Computed values

[r2SCAN+rVV10//rev-vdW-DF2] ring cleavage of surface-bound cyclo[C(CH3)(O)CHCHCHCH] to give the open-chain species CH3C(O)CHCHCHCH* on Rh(111) (remark: not checked against measurements; the slab's lower magnetic state isn't used): reaction energy E_rxn, non-interacting separate adsorbates = -0.55 eV
[rev-vdW-DF2] decomposition of adsorbed Hf(NH)Cl4 to adsorbed HfCl4 and adsorbed NH on Hf/N-terminated HfN(100) (remark: this method puts whole depositions too far uphill; the program warned about an electronic state): reaction energy E_rxn, non-interacting separate adsorbates = 1.02 eV